| compound | space group | functional | lattice constant a [Å] | lattice constant b [Å] | lattice constant c [Å] | β of the conventional cell [°] |
|---|---|---|---|---|---|---|
| Ca1 Fe1 Nb1 O5 | Cc, monoclinic | PBE+U | 6.889 | 9.231 | 7.680 | 115.1 |